First-principles data

Q: What does HSE06 give for MgCu₂GeTe₄ [I4̄2m]?
A: The formation energy from the elements is -0.40 eV atom⁻¹.

Q: What does LDA give for Hf₃ZrTi₂N₆ [P4/mmm]?
A: The density of states within about 0.4 eV of the Fermi energy is 0.383 states/eV per atom.

Q: What does WC give for scheelite-type scandium orthovanadate (-1.5% biaxial strain in the (001) plane)?
A: The energy relative to the unstrained structure is 5.335 meV per atom and the mean biaxial stress (tension positive) is -5.585 GPa.

Q: What does LDA give for AgLi2LaP2 [P-3m1] (-1.5% uniaxial strain along [0001])?
A: The energy relative to the unstrained structure is 1.647 meV per atom and the axial stress under uniaxial loading (tensile positive) is -2.012 GPa.

Task: estimate the HSE06 result for Mg₄CoNiO₆ [C2/m].
Answer: mean nearest-neighbour (NN) distance of nickel for a coordination number of 6 2.108 angstrom and mean nearest-neighbour (NN) distance of cobalt for a coordination number of 6 2.123 angstrom

Task: estimate the N12 result for Ba2CdB2O6 [C2/m].
Answer: ε_∞ (isotropic average) 3.418 and static refractive index n(0) averaged over directions 1.849

Q: What does HSE06 give for Mg2SnS3O [Cm] (+5.4% shear strain between [001] and [010])?
A: The theoretical band gap E_g is 1.33 eV.

Q: What does rev-vdW-DF2 give for Pd₂CdZn₆ [P6̄2m]?
A: The formation energy from the elements is -0.18 eV atom⁻¹.

Q: What does LDA+U give for MgCd2SnO4 [R3m]?
A: The density of states within about 0.2 eV of the Fermi energy is 0.103 states/eV per atom.

Q: What does SevenNet-l3i5 (machine-learned potential) give for CaPdAs [P6̄m2]?
A: The volume is 21.8 Å3/atom.

Q: What does HSE06 give for K₂PtTe₂ [Cmc2₁]?
A: The theoretical E_g^dir is 2.244 eV.

Task: estimate the PBEsol result for KGdTe2 [R-3m] (+1.6% uniaxial strain along [0001], other dimensions held).
Answer: average distance from each atom to its closest neighbor 3.202 angstrom, distance from tellurium to the closest atom in its first coordination shell 3.099 angstrom and longest Te–neighbour distance in the first coordination sphere 3.512 angstrom

Task: estimate the r²SCAN result for RbKCaPbO4 [P2/m].
Answer: effective mass of electrons 0.37 m_e

Q: What does HSE06 give for GaAl₃NAs₃ [P3m1]?
A: The theoretical E_g^dir is 0.153 eV.

Q: What does SevenNet-l3i5+D3(BJ) (machine-learned potential) give for H₂As₂ZrO₆ [P3̄m1]?
A: The formation energy from the elements is -1.46 eV atom⁻¹.

Task: estimate the PET-OMAD-S (machine-learned potential) result for ZrNb₂AlC₂ [P6₃/mmc].
Answer: bulk modulus K 170 GPa

Task: estimate the MS1 result for InSbTe₃ [Cmc2₁] (remark: doubtful: it includes the strain energy of another functional's geometry).
Answer: formation energy from the elements -0.18 eV atom⁻¹

Task: estimate the LDA result for SnSi₂Ge₃ [I4̄m2] (+2% uniaxial strain along [001], other dimensions held) (remark: doubtful: the gap is so narrow that the bands may be crossed or inverted).
Answer: theoretical E_g^dir 0.089 eV

Task: estimate the HSE06+D3(BJ) result for PtNiTe₄ [C2/m].
Answer: theoretical band gap E_g 0.00 eV

Task: estimate the PBEsol result for MoIn₂SbO₈ [Cmmm] (remark: not the ground state).
Answer: elastic Debye temperature θ_D 502.1 K

Task: estimate the HSE06 result for CsIBr₂ (cesium dibromoiodate(I)) [R3̄m].
Answer: volume 42.6 Å3/atom

Q: What does HSE12 give for BaSrInGaAl₂ [Imm2]?
A: The theoretical band gap E_g is 0.00 eV.

Q: What does HSE06 give for BaSrCa₂O₄ [P4/mmm] (remark: doubtful: it includes the strain energy of another functional's geometry)?
A: The energy relative to the composition-weighted average of BaSr₃O₄ and BaCa₃O₄ in their Pm3̄m forms is 15.56 meV per atom.

Task: estimate the r²SCAN result for Ba₂SrPbSe₄ [P2/m].
Answer: formation energy from the elements -1.95 eV atom⁻¹